{"compound": "SnKFI2", "space_group": "P2_1/m", "system": "under biaxial strain of +1.5% in the (001) plane", "method": "MS-PBEl", "calculated min. direct gap [eV]": 2.736}
{"compound": "NaTlS5", "space_group": "Cm", "method": "WC", "calculated min. direct gap [eV]": 1.405}
{"compound": "Sr3V2O8", "space_group": "R-3m", "system": "+1.5% biaxial strain in the (10-10) plane", "method": "vdW-DF-cx", "calculated min. direct gap [eV]": 3.775, "observed": "unstrained Sr3V2O8 (rhombohedral, R-3m): optical gap 3.85 eV (fundamental absorption boundary, optical absorption)"}
{"compound": "MgZn4S2Se3", "space_group": "R3m", "method": "HSE06", "calculated min. direct gap [eV]": 2.558}
{"compound": "TiNI", "space_group": "P4/nmm", "method": "r²SCANh", "calculated min. direct gap [eV]": 1.285}
{"compound": "TiMgF6", "space_group": "C2/m", "method": "r²SCAN", "calculated min. direct gap [eV]": 5.216}
{"compound": "CuAu-ordered AlGaAs2", "space_group": "P-4m2", "system": "under biaxial strain of -0.75% in the (100) plane", "method": "DD-r²SCANH", "calculated min. direct gap [eV]": 1.971}
{"compound": "MgC2", "space_group": "P42/mnm", "method": "HSE06", "calculated min. direct gap [eV]": 3.937}
{"compound": "ScBi2SbS6", "space_group": "P1", "system": "+2.4% uniaxial strain along [001], other dimensions held", "method": "HSE06", "calculated min. direct gap [eV]": 2.547}
{"compound": "NbYO4", "space_group": "I4_1/amd", "method": "SOGGA", "calculated min. direct gap [eV]": 4.068, "observed": "NbYO4 (C2/c): optical gap 4.4 eV (luminescence excitation spectrum)"}
{"compound": "GaSc2N3", "space_group": "C2/c", "system": "using the Sc2InN3 cell parameters", "method": "r²SCAN", "calculated min. direct gap [eV]": 1.829}
{"compound": "cubic Na3Sb", "system": "under biaxial strain of +1.5% in the (001) plane", "method": "rMGGAC", "calculated min. direct gap [eV]": 1.864, "observed": "Na3Sb (hexagonal, P63/mmc): band gap 1.1 eV (n-type photocathode)"}